Computed values

According to r²SCAN, HfTi5Mn4 (P4/mmm, no. 123) has an ε_2^inter(3 eV) of 20 and an ε_2^inter(5 eV) of 9.7. At the r²SCAN level, BaFeIrP2 (I-4m2, no. 119) shows a NN Fe–P separation of 2.31 angstrom, a NN Ir–P separation of 2.31 angstrom and a NN Ba–P separation of 3.40 angstrom.